{"compound": "tetragonal Mn2K2RbF7", "space_group": "I4/mmm, no. 139", "method": "r2SCAN+U", "V/N [Å3/atom]": 16.0}
{"compound": "orthorhombic CsOH", "space_group": "Cmc21, no. 36", "method": "PBE", "V/N [Å3/atom]": 19.9}